Calculated properties

1. orthorhombic In$_2$GaNAs$_2$ (space group Imm2, #44), (010) in-plane biaxial strain of +1.6%: PET-OMat-S (machine-learned potential) volume per atom 22.9 Å^3/atom
2. TaMo2N3 (space group P-6m2): PBE+SOC ΔE$_f$ -0.56 eV/atom
3. rhombohedral ordered K$_{0.5}$Na$_{0.5}$F (space group R$\bar{3}$m, #166): SevenNet-0+D3(BJ) (machine-learned potential) lowest Γ-point phonon frequency excluding acoustic modes (imaginary reported as negative) 131.1 cm^-1
4. orthorhombic PbAu$_2$ZrSe$_4$ (space group Imm2, #44): DFT-LDA (remark: doubtful: it includes the strain energy of another functional's geometry) ΔE$_f$ -0.29 eV/atom
5. orthorhombic Co$_4$Pt$_3$Pd (space group Pmmm, #47), at 8 GPa: DFT-LDA net spin moment 1.03 Bohr magnetons per atom
6. trigonal Ga$_5$AlN$_6$ (space group P3m1, #156), (0001) in-plane biaxial strain of -0.5%: GFN1-xTB (tight binding) E$_{strain}$ 0.429 meV per atom, mean in-plane stress σ$_∥$ (positive = tensile) -1.089 GPa
7. monoclinic ordered CdS$_{0.5}$Se$_{0.5}$ (space group C2, #5): HSE (remark: doubtful: it includes the strain energy of another functional's geometry) energy difference ΔE with respect to the I212121 ordered configuration 0.689 meV per atom
8. tetragonal SnMgO$_2$ (space group P4mm, #99), at 4 GPa: DFT-LDA electron effective mass m* 0.43 m₀